{"formula": "Ni-Cu-Ag-In compound Ni2CuAgIn2", "sg": "Amm2, #38", "xc": "MACE-MPA-0 (machine-learned potential)", "bulk modulus K [GPa]": 84}
{"formula": "Sr-Ni-Ga compound SrNiGa6", "sg": "P4/mmm, #123", "xc": "MACE-MPA-0 (machine-learned potential)", "isotropic shear modulus μ (Hill approximation) [GPa]": 32.66, "polycrystalline Young's modulus (Hill) [GPa]": 83.06, "elastic modulus C11 [GPa]": 103.4, "elastic modulus C12 [GPa]": 28.39, "elastic modulus C13 [GPa]": 41.88, "elastic modulus C33 [GPa]": 118.1}